At the r2SCAN+D3(BJ) level, Bi2Sb2S3Te3 in P2/m shows a volume of 29.8 Å³/atom.

According to PBEsol, the point defect v_Se (q = 0) (site 3 of 3) in SnSc6Se5 in C2/m, no. 12 (36-atom cell) has a density of states within about 0.4 eV of the Fermi level of 0.520 states/eV per atom.

At the PBEsol level, RuNi3VSi3 in I212121, no. 24 shows a formation energy of -0.47 eV/atom.

At the HSE06 level, the point defect O_S in ordered MgS0.25Te0.75 in Pmn21, no. 31 (1 in 4) (remark: doubtful: it includes the strain energy of another functional's geometry) shows a substitution energy of -1.44 eV.

According to PBEsol, the point defect v_Si (q = 0) (site 1 of 7) in ordered Ge0.125Si0.875 in C2/m, no. 12 (48-atom cell) has a mean outward shift of the defect site's first shell of neighbours of -0.474 Å and a largest shift of a host atom of 1.067 Å.

At the LDA level, the point defect v_Pt (q = 0) in Zn3PtBa in I4mm, no. 107 (25-atom cell) shows a density of states within about 0.4 eV of the Fermi level of 0.510 states/eV per atom.

According to HSE12s, RuMoTaTi in F-43m, no. 216 has a density of states within about 0.4 eV of the Fermi level of 0.619 states/eV per atom.

At the PBEsol level, the point defect Bi_Se (site 2 of 2) in ordered Cd0.5Zn0.5S0.25Se0.75 in Amm2, no. 38 (1 in 12) (remark: doubtful: the moment doesn't fit the electron count, so bands are partly filled on this k-mesh) shows a calculated gap between filled and empty levels of 0.000 eV.

At the HSE06 level, the point defect v_Ir (q = 0) (next to 2 Fe, 8 Ir and 2 Pt) in PtIr6Fe in P4/mmm, no. 123 (32-atom cell) (remark: doubtful) shows a net spin moment of the cell of 14.06 μB.

According to PBEsol, Ir substituting for Co in SrCo3Ge2 in P6/mmm (1 in 18) has a density of states within about 0.4 eV of the Fermi level of 0.944 states/eV per atom.

According to MACE-MPA-0 (machine-learned potential), ordered CdS0.25Se0.75 in Amm2, no. 38 has a bulk modulus of 41 GPa.

According to HSE06, BiCu2Ba2S5 in C2/m, no. 12 has a calculated band gap of 0.00 eV.

According to GAM, the (100) surface of Hf2Zr2CN in Cmmm (11.3 Å film) has a work function of 3.37 eV.

At the PBEsol level, YbCs2Br3Cl in Immm, no. 71 (remark: doubtful) shows a hole mass (harmonic mean over directions) of 2.171 m_e.

According to HSE06, a (010)-oriented surface of Zr2MnIn2S6 in C2/m, no. 12 (5.4 Å film) (remark: not the ground state) has a calculated band gap of 0.77 eV.

At the PBEsol level, a (001)-oriented surface of Ge2Si in C2, no. 5 (12.1 Å film, hydrogen-capped) shows an ionization energy of 5.06 eV.

At the PBEsol level, the point defect Nb_V (13-fold site) in V2P in Pnma, no. 62 (6.25% Nb) shows a density of states within about 0.4 eV of the Fermi level of 0.805 states/eV per atom.

At the PET-OMat-S (machine-learned potential) level, IrFeV3Ta3 in R3, no. 146 shows a shear modulus (Hill average) of 92.36 GPa, a Young's modulus (Hill average) of 242.8 GPa, a highest zone-centre vibration of the computed cell of 339.3 cm⁻¹, an energy of mixing from V6FeIr and Ta6FeIr in the Pm-3 structure of 32.75 meV/atom, a Poisson's ratio (Hill average) of 0.315 and a longitudinal speed of sound in a polycrystal of 5.121 km/s.

According to PBEsol, a (100)-oriented film of Ni2PtCo3 (about 11 Å thick (on the ordered crystal's own axes), with Cu for the outermost Ni) has a density of states within about 0.2 eV of the Fermi level of 1.113 states/eV per atom, a spin polarisation near the Fermi level of -67.11 % and a largest spin moment on one atom of 1.933 μB.

According to r2SCAN+D3(BJ), the point defect Va_S (q = 0) (site 1 of 4) in VW3S4Se4 in P3m1, no. 156 (36-atom cell) has a density of states within about 0.4 eV of the Fermi level of 0.115 states/eV per atom, a spin polarisation near the Fermi level of -39.12 %, a net spin moment of the cell of 2.855 μB and a largest spin moment on one atom of 0.965 μB.

According to LDA, the point defect Se_P in NiYP2 in I-4m2, no. 119 (1 in 18) (remark: doubtful: it includes the strain energy of another functional's geometry) has a substitution energy of 0.22 eV.

At the HSE06 level, Sc6Ga2N in Fm-3m shows a calculated band gap of 0.00 eV.

According to r2SCAN-L, In6ZnBa in P4/mmm, no. 123 has a density of states within about 0.4 eV of the Fermi level of 0.311 states/eV per atom.

At the HISS level, a (101)-oriented surface of NbGdO4 in I41/a, no. 88 (9.4 Å film) shows a largest spin moment on one atom of 6.940 μB.

At the r2SCAN+D3(BJ) level, a neutral N vacancy (site 1 of 3) in In4N3P in Pm (32-atom cell) shows a calculated widest gap near the Fermi level of 0.253 eV and a calculated gap between filled and empty levels of 0.000 eV.

At the HSE06 level, the point defect Ti_Ag in tetragonal InAgS2 (1 in 8) (remark: doubtful: the moment doesn't fit the electron count, so bands are partly filled on this k-mesh) shows a calculated widest gap near the Fermi level of 0.657 eV, a calculated gap between filled and empty levels of 0.000 eV, a net spin moment of the cell of 2.25 μB and a largest spin moment on one atom of 1.551 μB. Experiment gives undoped InAgS2 (chalcopyrite, I-42d) a band gap of 1.9 eV (direct, at unspecified low temperature, electroreflectance).

At the SOGGA level, an isolated sheet of Sn2Ti2ZrS10 in C2/m, no. 12 (1 layer) shows a mean electron effective mass of 0.62 m_e.

At the HSEsol level, the (101) surface of VSn2 in I4/mcm (10.3 Å film) shows a density of states within about 0.2 eV of the Fermi level of 0.431 states/eV per atom.

At the r²SCAN level, the point defect v_Pd (q = 0) in PdZrTe4 in P-3m1, no. 164 (24-atom cell) shows a density of states within about 0.4 eV of the Fermi level of 0.526 states/eV per atom.

At the r2SCAN+D3(BJ)-ATM level, the point defect Te_S (next to 1 As and 3 Bi) in Bi3AsS6 in Cmc21, no. 36 (1 in 24) shows a substitution energy of 0.46 eV.

According to PBEsol, the point defect Mo_Cr in Ir5CrSc2B2 in P4/mbm, no. 127 (1 in 4) has a substitution energy of 0.23 eV.

According to BEEF-vdW, GaZn2CuSe4 in R3m, no. 160 has a density of states within about 0.4 eV of the Fermi level of 0.215 states/eV per atom.